Computed values

| formula | space group | method | remark | V/N [Å^3/atom] |
|---|---|---|---|---|
| Ga6N5P | R3 | r²SCAN | - | 12.7 |
| Sn3ZrSe8 | P2/m | rVV10 | doubtful: it relaxed to a cell whose proportions differ from the given one's by over 8% | 27.0 |
| Cd2Cu2Ba2S5 | C2/m | PBEsol | - | 22.1 |
| CoFeSi | P-3m1 | r²SCAN | - | 10.7 |